DFT results

crystal; symmetry; method; result
Mg₃PtGa₃Ge₂; No. 189; r2SCAN; "length of lattice vector a 6.753 angstrom; lattice parameter c 4.011 angstrom"
WPd₁₂; No. 204; r2SCAN; length of lattice vector a 7.386 angstrom